First-principles data

MnLaPoO6 (space group C2/c, No. 15) | r2SCAN+U | VB1–VB2 splitting in the spin channel of the VBM: 0.05 eV
Sc6AsP2Te3 (space group C2/m) | r2SCAN meta-GGA | mean interband ε″ (800–2500 nm): 4.2
Sn2Cr3Se8 (space group C2/m, No. 12) | r2SCAN meta-GGA | volume: 23.7 Å^3/atom
Ga3CuHf4 (space group Pmm2, No. 25) | r2SCAN meta-GGA | reflectance at 450 nm: 34 % | reflectance at 550 nm: 43 % | reflectance at 633 nm: 52 % | reflectance at 650 nm: 54 %
InSr3 (space group P4/mmm, No. 123) | r2SCAN meta-GGA | imaginary part of the interband dielectric function at 3 eV: 4.3 | imaginary part of the interband dielectric function at 5 eV: 2.5
Hf3AgN (space group Cmcm) | r2SCAN meta-GGA | unscreened intraband plasma energy: 3.31 eV | minimum unscreened plasma energy over polarizations: 2.59 eV | lowest plasmon excitation energy: 15.35 eV | total solar absorptance of an opaque surface: 48 % | luminous transmittance of a 10 nm thick film: 24 % | width of the energy range where the principal components of Re ε differ in sign: 0.00 eV
C15H20BrNO3 (space group P21, No. 4) | r2SCAN+rVV10 | per-atom electron population of the occupied C(2p) states: 2.8 | occupied C 2p band center relative to the valence band maximum: -4.63 eV | per-atom electron population of the occupied H(1s) states: 0.7 | occupied H 1s band center relative to the valence band maximum: -5.01 eV | per-atom electron population of the occupied O(2p) states: 4.5 | occupied O 2p band center relative to the valence band maximum: -3.72 eV
PbK4Cl6 (space group R-3c, No. 167) | r2SCAN+rVV10 | ⟨V_Bader⟩(K): 21.6 Å3 | ⟨V_Bader⟩(Pb): 22.5 Å3 | ⟨V_Bader⟩(Cl): 35.3 Å3
NbRh (space group P2/m) | r2SCAN meta-GGA (remark: metallic, and in good metals electrons carry most of the heat) | Pugh ratio (K/G): 4.70 | longitudinal speed of sound: 5.34 km s⁻¹ | sound velocity vT (shear mode): 2.18 km s⁻¹ | average sound speed v_avg: 2.46 km s⁻¹ | Debye temperature (ΘD): 293 K | minimum lattice thermal conductivity κ_min: 0.86 W/(m·K)
Pt7Pd (space group Fm-3m, No. 225) | r2SCAN meta-GGA | stiffness coefficient c11: 314 GPa | stiffness coefficient c12: 224 GPa | stiffness coefficient c44: 72.4 GPa
EuIr2B2 (space group Fddd) | r2SCAN meta-GGA | per-atom electron population of the occupied Eu(5d) states: 1.6 | mean energy of the filled europium 5d states measured from the Fermi level: -4.02 eV | per-atom electron population of the occupied Eu(4f) states: 6.8 | mean energy of the filled europium 4f states measured from the Fermi level: -0.33 eV | per-atom electron population of the occupied Ir(5d) states: 7.8 | mean energy of the filled iridium 5d states measured from the Fermi level: -3.91 eV
Sn2ZnF6 (space group C2/m, No. 12) | r2SCAN+rVV10 | per-atom electron population of the occupied Zn(3d) states: 10 | occupied Zn 3d band center relative to the valence band maximum: -4.17 eV | per-atom electron population of the occupied Sn(5s) states: 1.8 | occupied Sn 5s band center relative to the valence band maximum: -3.10 eV | per-atom electron population of the occupied Sn(5p) states: 0.9 | occupied Sn 5p band center relative to the valence band maximum: -3.70 eV